Compound  Space group  Theory  Remark  Formation energy [eV per atom]
Co3Ge  Fm-3m  RPA@PBEsol  doubtful: it includes the strain energy of another functional's geometry  -0.06
HfPtO4  Cmmm  HSE06  doubtful: it includes the strain energy of another functional's geometry  -2.11
WTi2S2Se2Te2  #156  r2SCAN  doubtful: it includes the strain energy of another functional's geometry  -0.82
MgSnHfO4  #74  MACE-MPA-0 (machine-learned potential)  -  -2.62
MgAu2SiTe4  I-42m  LDA  doubtful: it includes the strain energy of another functional's geometry  -0.17
Sc2IrNi2Pt  P1  PET-OMat-S (machine-learned potential)  -  -0.74
Cs6GaBAs4  #5  PBEsol  -  -0.37
A15 Zr3Au  -  PBEsol  -  -0.40